First-principles data

1. fluorinated ZnO(10-10) surface of wurtzite, 11.9 F per nm², I atom (bonded to 2 Zn of the surface) of reacted SiH2I2 (split into FH2ISi (with F from the slab, with no bond to the surface) and I (on Zn)), at a coverage of 0.75/nm²: HSE06 ΔSCF on r2SCAN+rVV10 geometries (remark: not checked against measurements; the surface is metastable, as it has a lower form; other products may be lower) chemical shift ΔE_b of the iodine 3d5/2 binding energy relative to iodine bonded to silicon in SiH2I2 vapour 0.00 eV
2. the reaction H2O* → OH* + H* on Si-terminated IrSi(011) (axes b < a < c) precovered with 15.3 Si per nm², 1.57 nm² cell: rev-vdW-DF2 (remark: the layer is metastable) O–H distance in the transition state, breaking bond 1.24 Å, modulus of the imaginary harmonic frequency of the transition structure on a rigid slab 1069 cm^-1, net atomic Bader charges summed over the adsorbate in the transition state -0.40 e, zero-point energy correction to the forward activation energy -0.14 eV
3. hydroxylated (-111) surface of monoclinic ZrO2 with 4.5 bridging OH groups per nm², surface Zr atom (bonded to 6 O, and to O of the adsorbate; 1.3 Å below the adsorbate-free surface's top heavy atom) beside reacted SOCl2 (split into OS (on O and Zr), HCl (with H from the slab, on Zr) and Cl (on Zr)), at a coverage of 0.75/nm²: r2SCAN ΔSCF on r2SCAN+rVV10 geometries (remark: its lab check passed, but had no case like this; other products may be lower; less sure for a transition metal in a compound) ΔE_B(Zr 3d5/2) relative to the substrate line 0.34 eV, Zr 3d5/2 BE shift from the substrate line (initial-state part only) 0.21 eV, Zr 3d5/2 final-state shift vs. the substrate line 0.13 eV
4. slab model of the antipolar orthorhombic Pbca Hf0.5Zr0.5O2 (100) surface (free-standing, 6 cation layers), Miller indices referred to a 10.0 × 5.2 × 5.1 Å cell, alternating Hf and Zr planes, 1 HF adsorbed per 27 Å² cell on each surface: one-shot HSE06 on r2SCAN+rVV10 orbitals and geometries (remark: this method missed its lab check; sensitive to the arrangement of H; the k-mesh can miss a band edge) IE from the bulk valence band edge (two-face mean) 9.00 eV
5. BaSnO3 (space group Pm-3m), cubic perovskite structure, in tension along [111], other stresses relaxed: DFT (r2SCAN) (remark: past the first instability in r2SCAN) true stress in tension at 27.5% strain 37.3 GPa, true stress in tension at 30% strain 37.9 GPa, true stress in tension at 32.5% strain 38.6 GPa, true stress in tension at 35% strain 38.9 GPa, true stress in tension at 37.5% strain 38.5 GPa, true stress in tension at 40% strain 37.4 GPa
6. interstitial F near the interface of amorphous Al2O3 on amorphous InGaZn4O7, 5.3 Å into the amorphous Al2O3 from interface 1, bonded to 2 Al at charge +1, bonded to 1 Al at charge -1: HISS (remark: one site in one model; shallow levels aren't counted; includes a wider rearrangement of the stack; its depth differs with its charge) stable defect charge at E_F − E_V = 0, with E_V that of a-InGaZn4O7 1 e, equilibrium charge state at E_F = E_C in a-InGaZn4O7 -1 e
7. the gas-phase protolysis ScH2Br + H2 → ScH3 + HBr: PBE0-D3(BJ)//ωB97X-D3(BJ) (remark: the same calculation in ωB97M-V missed its lab check on transition metals' reaction enthalpies) enthalpy change of the reaction at 298 K 220.4 kJ mol⁻¹
8. clean β-Ga2O3(010) slab, surface Ga atom (bonded to 3 O, and to Cl of the adsorbate; 0.1 Å below the adsorbate-free surface's top heavy atom; Ga-O 1.76 to 1.87 Å, Ga-adsorbate Cl 2.36 Å) beside reacted SiMe3Cl (split into C3H9Si (on O) and Cl (on Ga)), at a coverage of 0.73/nm²: r2SCAN ΔSCF on r2SCAN+rVV10 geometries (remark: its lab check passed, but had no case like this; the surface is metastable, as it has a lower form; its calibration, in a metal, may not carry over; other products may be lower) binding energy E_b of the gallium 2p3/2 level with respect to the vacuum level of the surface without adsorbates (calibrated to one measured line) 1123.21 eV
9. α-quartz SiO2 (space group No. 154), substitutional C impurity at the O site adjacent to a substitutional Al impurity at the Si site (C_O–Al_Si), lowest-energy structure taken separately for each charge: hybrid DFT (HSE06) (remark: depends on the cell's size; not checked against measurements) formation enthalpy change ΔH_f of the defect (q = +1, E_F = E_VBM) at -1.5% hydrostatic volumetric strain -6 meV, formation enthalpy change ΔH_f of the defect (q = +1, E_F = E_VBM) at +1.5% hydrostatic volumetric strain 19 meV, formation energy at -2% (001) biaxial strain relative to the unstrained crystal, charge state +1, Fermi level at the valence band maximum 108 meV, formation energy at +2% (001) biaxial strain relative to the unstrained crystal, charge state +1, Fermi level at the valence band maximum -60 meV, formation enthalpy change of the defect in charge state +1 with uniaxial loading along [100] to -1% strain, preferred orientation, Fermi energy at the valence-band edge -68 meV, formation enthalpy change of the defect in charge state +1 with uniaxial loading along [100] to +1% strain, preferred orientation, Fermi energy at the valence-band edge -96 meV
10. amorphous Al2O3 MIM capacitor with Mo(110) electrodes, model's only Al atom bonded to two Mo and two O in the amorphous Al2O3 in a stack: PBEsol on r2SCAN geometries (remark: atoms' shifts narrowly missed their lab check; one small model of the interface; the stack has a lower, rebuilt form; the shift's zero is unsure by a few tenths of an eV; the frozen core made Al's shifts 12% off in test molecules) initial-state Al 2p binding-energy shift (relative to the mean line 3 to 5.5 Å from the metal in the amorphous Al2O3) -0.28 eV
11. HfF4(100) surface with one added formula unit of HfF4, reaction HfH3* + F* → HfH3F(g) at the added Hf atom (originally bonded to 6 F), 1.52 nm² surface cell: r2SCAN+rVV10 (remark: not checked against measurements) etch product desorption energy 2.88 eV
12. Si–Si bond-breaking reaction of HF2⁻ with SiH3-SiH3, a cluster model for silicon, in water, etchant at 1 mol/L, no additional explicit waters, associative path: DLPNO-CCSD(T)/CBS//B3LYP-D4 plus ωB97M-V/SMD solvation (remark: this method missed its lab check; B3LYP-D4 and ωB97M-V disagree, so the saddle may be misplaced; with so few waters the barrier may be far off) ΔG‡ at 25 °C (maximum rise in G from the reactants or any prior minimum) 75.1 kJ mol⁻¹, log10 of the reaction rate per bond in 1/s from the Eyring equation at 25 °C with 1 M etchant -0.4
13. the gas-phase protolysis Ta(CH3)3ClF + HF → Ta(CH3)3F2 + HCl: ωB97X-D3(BJ) reacting Ta-Cl bond length in reactant 1 2.34 Å, Mayer bond order of the first reactant's reacting tantalum–chlorine bond 1.12, Hirshfeld stockholder charge of the first reactant's tantalum atom 0.74 e, d(H–F) of the reacting bond in the second reactant 0.93 Å, BO_Mayer(H–F) of the reacting bond in reactant 2 0.97
14. amorphous In-Ga-Zn oxide (In:Ga:Zn = 10:1:1), O atom (bonded to 2 In, 1 Ga and 1 Zn; 3.51 Å from the defect) at interstitial H (charge -1; as a hydroxyl; nearest metals Ga at 2.4 Å, In at 2.6 Å, In at 2.7 Å, In at 2.7 Å and In at 3.2 Å): HSE06 on r2SCAN geometries (remark: such values missed their lab check; a learned potential made the glass; metals trap two of the electrons, and in HSE06 such forms are almost never as stable as charge +1; includes a lasting rearrangement of the glass) nuclear quadrupole coupling constant C_Q of ¹⁷O 2.50 MHz
15. diffusion of the O self-interstitial along the (120) twin boundary in monoclinic HfO2, q = -2 e: hybrid DFT (HSE06) (remark: the same calculation in r2SCAN missed its lab check; no finite-size charge correction) migration energy barrier in the [001] direction 0.32 eV
16. amorphous indium-gallium oxide (3:1 In:Ga), O atom (bonded to 2 In and 1 Ga; 3.62 Å from the defect) at an O vacancy holding two H (charge +2; as one H on metal and a hydroxyl; the missing O was bonded to 3 In and 1 Ga; nearest metals Ga at 2.0 Å, In at 2.1 Å, In at 2.2 Å, In at 2.4 Å and In at 3.6 Å): DFT (r2SCAN) (remark: such values missed their lab check; a learned potential made the glass) nuclear quadrupole coupling constant C_Q of ¹⁷O 4.13 MHz, asymmetry parameter η of the electric field gradient tensor 0.15
17. the second intermediate in the aqueous cleavage of the Si-O bond of SiF3-OSiH3 (a cluster model of SiO2) by H3PO4, 4 further explicit waters, etchant at 1 mol/L, associative path; at this point: adduct: ωB97M-V/SMD//B3LYP-D4 Si-O WBO (bond to leaving group) 0.55, q_IAO(central Si) 1.95 e, IAO partial charge of the leaving oxygen atom -1.00 e
18. interstitial H in amorphous In-W oxide (In:W = 5:1), 165-atom sample no. 5, Fermi level at the conduction band minimum, against ½H2: hybrid DFT (HSE06) (remark: a learned potential made the glass; not checked against measurements) defect formation energy at the lowest-energy site, q = +1 -0.73 eV, lowest formation energy over sites at charge -1, considering only hydride configurations at -1 0.42 eV, formation energy E_f at the most favorable site for OH with two neighboring trapped electrons at charge -1 -0.22 eV
19. amorphous LaAlO3, reaction La-O + H2 → La-H + H-O of one molecule with one La-O bond, at one 2.79 Å bond picked for a low transition state, with the attacked La bonded to 6 O, and the leaving O to 4 La at angles of 87°, 127° and 130° to the bond: transition-state theory on r2SCAN+rVV10 (remark: not checked against measurements; a learned potential made the glass; the search is unsure in glasses with a metal; the attacked bond doesn't fully break; no tunnelling or back reaction) intrinsic rate constant at 400 °C with the molecule in place at the bond (log10 of the value in s⁻¹) 9.4, log10 per-bond rate (s⁻¹, equilibrated with 1 bar of gas, 400 °C) 3.7, intrinsic rate constant at 900 °C with the molecule in place at the bond (log10 of the value in s⁻¹) 10.3, log10 per-bond rate (s⁻¹, equilibrated with 1 bar of gas, 900 °C) 4.9
20. 4H-SiC (space group No. 186), substitutional Mg impurity at the Si site adjacent to a substitutional Ga impurity at the Si site (Mg_Si–Ga_Si), 4H polytype, charge 0, spin 3/2, on the hexagonal site of Si and the quasi-cubic site of Si, about Cs symmetry, nucleus: Si with 4 C at 1.85 to 1.88 Å, 5.02 Å from the atom with the most spin, mean of 2 alike: r2SCAN on HSE06 geometries spin-up minus spin-down electron count in the atom's Voronoi cell 0.000 electrons
21. amorphous indium-zinc oxide (5:1 In:Zn), In atom (bonded to 5 O; 3.03 Å from the defect) at interstitial H (charge -1; as a hydroxyl; nearest metals Zn at 2.3 Å, Zn at 2.6 Å, In at 2.7 Å, In at 2.7 Å and In at 3.0 Å): LAK on r2SCAN geometries (remark: such values missed their lab check, which had only other elements; a learned potential made the glass; it may ionize in a larger cell; metals trap two of the electrons, and in HSE06 such forms are almost never as stable as charge +1; includes a lasting rearrangement of the glass) C_Q (e²qQ/h) of ¹¹⁵In 307 MHz
22. single Fe atom adsorbed on Mo(110), no reaction with the surface: r2SCAN+rVV10 (remark: this method missed its lab check) adatom binding energy E_b, free-atom reference (positive = bound) 4.22 eV
23. RhAl (space group Pm-3m), Mg migration by the vacancy mechanism, on Rh's site, paired with a vacancy of Rh: DFT (r2SCAN) (remark: not checked against measurements) solute–vacancy binding energy (positive = attractive) 0.21 eV
24. V_O–2F complex near the a-Al2O3/β-Ga2O3(-201) interface, at a depth of 0.7 Å in amorphous Al2O3 from interface 2: DFT (r2SCAN) (remark: one site in one model; a lower structure may be missing; includes a wider rearrangement of the stack; not checked against measurements) binding energy (positive if bound) relative to 2 separate atoms of interstitial F 4.5 Å into the β-Ga2O3 (Fermi level at the VBM of β-Ga2O3) 7.12 eV, binding energy (positive if bound) relative to 2 separate atoms of interstitial F 4.5 Å into the β-Ga2O3 (Fermi level at mid-gap of β-Ga2O3) 6.92 eV